Formula	System	Theory	Remark	Lower bound on log10 of the ratio of uptake rates, Mo(110) to Si<sub>3</sub>N<sub>4</sub>, at 250 °C	Upper bound of log_10(r_Mo(110)/r_Si<sub>3</sub>N<sub>4</sub>), r = uptake rate, at 250 °C
pristine Mo(110) compared with an amorphous Si<sub>3</sub>N<sub>4</sub> surface carrying 4.3 NH<sub>2</sub> and 4.3 NH groups per nm²	initial uptake of MoCl5 after the inhibitor pivalic acid (100 Pa; a full layer wherever it stays), precursor partial pressure 10 Pa	transition-state theory on rev-vdW-DF2//r²SCAN+rVV10 (no better than guessing on published processes)	this method missed its lab check on sticking probabilities; first steps on ideal surfaces, not a film's selectivity; one patch of a glass that a learned potential made; the limits are for a further step that takes 1 s or no time; the slab has a lower form; this approach missed its lab check on selectivity; uptake on Si3N4 may be too low	52.3	56.2